Computed values

PbTl₂GeTe₂, free-standing 2D crystal, uniaxial Δa/a_0 = +2.4% at fixed transverse dimensions, with a the shortest lattice vector by PBEsol -> energy relative to the unstrained cell 2.685 meV/atom, uniaxial stress, positive in tension 1.379 N/m
SnWO5 (Pm), at 10 GPa by PBE -> volume 12.7 Å³ per atom
SrTaNO2 (Ama2) by PBEsol -> calculated smallest direct gap 1.319 eV [expt.: SrTaNO2 (perovskite, I4/mcm): band gap 2.2 eV]
orthorhombic YCrO₃ (Pnma, No. 62) by PBEsol (remark: not the ground state) -> net magnetic moment 0.60 μB per atom
CdSe (F-43m), on the lattice of CdS by GW (G₀W₀@PBEsol) -> calculated band gap 1.55 eV [expt.: unstrained CdSe (sphalerite, F-43m): band gap 1.7 eV (300 K, direct)]
ZrTi6PtSi8 (Pm), +2.25% uniaxial strain along [001] by r²SCAN -> density of states within about 0.4 eV of the Fermi level 0.476 states/eV per atom, energy relative to the unstrained cell 1.653 meV/atom, uniaxial stress, positive in tension 1.669 GPa
rhombohedral TaNbVC₂ (R3m, No. 160) by r²SCAN -> density of states within about 0.2 eV of the Fermi level 0.366 states/eV per atom
C, free-standing 2D crystal by AM05 (remark: doubtful) -> work function 4.23 eV
monoclinic Ga₂Al₂As₃Sb (Pm, No. 6) by LDA (remark: without LO-TO splitting) -> highest zone-center phonon frequency 368 cm⁻¹
monoclinic AlIn₃N₂As₂ (Pm, No. 6), -1.5% [100] uniaxial strain by PBEsol -> volume 18.8 Å³ per atom
antifluorite Mg₂Ge by r²SCAN -> volume 21.4 Å³ per atom
TiGeO4 (Cmmm), -0.5% biaxial strain in the (010) plane by HSEsol -> calculated band gap 2.82 eV
tetragonal VNbMo₂O₁₀ (P4mm, No. 99) by CHGNet 0.3.0 (machine-learned potential) (remark: doubtful: it relaxed to a cell whose proportions differ from the given one's by over 8%) -> shear modulus (Hill average) 19.62 GPa, Young's modulus (Hill average) 53.01 GPa, elastic constant C11 118.0 GPa, elastic constant C12 51.05 GPa, elastic constant C13 46.92 GPa, elastic constant C33 55.22 GPa
rhombohedral Zn₂SSe (R3m, No. 160) by r²SCAN (remark: doubtful: it includes the strain energy of another functional's geometry) -> formation energy -0.90 eV per atom
BaSrTi2O6 (P4/mmm) by r2SCANh (remark: doubtful: the cells may differ in a second way, such as a distortion that only some of them made, so their differences needn't come from the stated change) -> calculated band gap 2.97 eV [expt.: Ba0.5Sr0.5TiO3 (alloy, Pm-3m): optical gap 3.96 eV (film)]
Pb10S9Se (C2/m), +3% uniaxial strain along [001] by PBEsol -> energy relative to the unstrained cell 4.455 meV/atom, uniaxial stress, positive in tension 1.884 GPa
Sn2STe (Cm), -2% uniaxial strain along [100] by HSE06 -> calculated band gap 0.00 eV
orthorhombic LiGdSiO₄ (Pnma, No. 62) by PBE+U -> formation energy -3.37 eV per atom
rhombohedral BaCaF₂Cl₂ (R3̄m, No. 166) by LDA -> calculated smallest direct gap 3.032 eV
tetragonal CuBeCl₄ (P4̄m2, No. 115) by r²SCAN -> net magnetic moment 0.17 μB per atom
SnGeS₂Se₂, free-standing 2D crystal, uniaxially strained by -1% along a shortest lattice vector by PBEsol -> calculated band gap 0.18 eV
trigonal Mg₃Zn₃TeS₂Se₃ (P31m, No. 157) by PBE -> mean electron effective mass 0.14 electron masses
beta1-NiZn (P4/mmm) by r²SCAN (remark: doubtful: it includes the strain energy of another functional's geometry) -> formation energy -0.24 eV per atom
monoclinic HfZrO₄ (P2₁/c, No. 14) by PBE0@PBE -> calculated smallest direct gap 6.444 eV